Al1 Ga1 O6 Sc2 [R3], biaxial ε∥ = +1.5%, (0001) plane
functional: DFT (PBEsol)
lattice parameter along the a axis: 5.180 angstrom
unit-cell edge length c: 13.58 angstrom
D_calc: 4.463 g cm⁻³
⟨dNN⟩: 1.962 angstrom
distance from aluminum to the closest atom in its first coordination shell: 1.912 angstrom
longest Al–X distance (X = first-shell neighbor): 1.993 angstrom

Ge6 S1 Se3 Te2 [Cm]
functional: DFT (PBEsol)
lattice parameter along the a axis: 7.135 angstrom
length of lattice vector b: 3.984 angstrom
unit-cell edge length c: 19.43 angstrom
D_calc: 5.776 g cm⁻³
⟨dNN⟩: 2.652 angstrom
interaxial angle β in the conventional cell: 91.19 degrees

Ga1 N2 Sc1 [Cm]
functional: DFT-LDA
lattice parameter along the a axis: 11.32 angstrom
length of lattice vector b: 3.354 angstrom
unit-cell edge length c: 7.685 angstrom
D_calc: 4.906 g cm⁻³
⟨dNN⟩: 1.967 angstrom
interaxial angle β in the conventional cell: 96.90 degrees

Pd1 Pt1 Si1 [P6̄2m], biaxial ε∥ = -1.5%, (0001) plane
functional: DFT (PBE)
lattice parameter along the a axis: 6.364 angstrom
unit-cell edge length c: 3.745 angstrom
D_calc: 12.50 g cm⁻³
⟨dNN⟩: 2.434 angstrom
distance from palladium to the closest atom in its first coordination shell: 2.518 angstrom
longest Pd–X distance (X = first-shell neighbor): 2.906 angstrom

rocksalt stannous selenide [Fm3̄m]
functional: DFT (PBEsol)
lattice parameter along the a axis: 5.938 angstrom
D_calc: 6.272 g cm⁻³
⟨dNN⟩: 2.969 angstrom
experimental value: a = 6.02 Å (halite, 298 K); SnSe (orthorhombic, Pnma): density 6.179 g/cm³ (300 K)

C1 Ge1 Si2 [P4̄m2], biaxial ε∥ = +2%, (001) plane
functional: DFT (PBE)
lattice parameter along the a axis: 3.526 angstrom
unit-cell edge length c: 5.067 angstrom
D_calc: 3.711 g cm⁻³
⟨dNN⟩: 2.104 angstrom
distance from silicon to the closest atom in its first coordination shell: 2.026 angstrom
longest Si–X distance (X = first-shell neighbor): 2.026 angstrom

Mg2Zn3O5 [I-4m2], at 6 GPa
functional: DFT (PBE)
lattice parameter along the a axis: 3.240 angstrom
unit-cell edge length c: 22.40 angstrom
D_calc: 4.585 g cm⁻³
⟨dNN⟩: 1.964 angstrom
distance from magnesium to the closest atom in its first coordination shell: 1.954 angstrom
longest Mg–X distance (X = first-shell neighbor): 1.954 angstrom

Li1 Zn1 [R3̄m], P = 1.5 GPa
functional: DFT (PBEsol)
lattice parameter along the a axis: 2.670 angstrom
unit-cell edge length c: 13.47 angstrom
D_calc: 4.330 g cm⁻³
⟨dNN⟩: 2.670 angstrom
distance from zinc to the closest atom in its first coordination shell: 2.670 angstrom
longest Zn–X distance (X = first-shell neighbor): 2.724 angstrom

ilmenite CoMnO₃
functional: PBE+U
lattice parameter along the a axis: 5.002 angstrom
unit-cell edge length c: 13.86 angstrom
experimental value: a = 4.933, c = 13.71 Å (ilmenite, 298 K)

Sr3Ni2O5 [Cm]
functional: PBE+U
lattice parameter along the a axis: 21.63 angstrom
length of lattice vector b: 3.911 angstrom
unit-cell edge length c: 3.517 angstrom
interaxial angle β in the conventional cell: 99.40 degrees

As3 Co5 Eu1 [Cmcm]
functional: PBE+U
lattice parameter along the a axis: 3.744 angstrom
length of lattice vector b: 12.04 angstrom
unit-cell edge length c: 11.77 angstrom

C1 N2 Ta1 W2 [P3m1], P = 2 GPa
functional: r2SCAN meta-GGA
lattice parameter along the a axis: 3.077 angstrom
unit-cell edge length c: 18.20 angstrom
D_calc: 13.10 g cm⁻³
⟨dNN⟩: 1.963 angstrom
mean distance d_avg of the 4 nearest atoms from the Ta site: 2.059 angstrom